Computed values

We ran GFN1-xTB (tight binding) on TiO2(B) in C2/m (+2.4% biaxial strain in the (001) plane, other dimensions held) and found that its E_strain is 12.08 meV/atom and its ⟨σ∥⟩ (tension positive) is 7.103 GPa. When mercury telluride in F-43m, No. 216 (ε_[001] = +1.6%, uniaxial) is calculated with revPBE+D3(BJ), the E_strain is 0.427 meV/atom and the uniaxial normal stress (compression negative) is 0.253 GPa.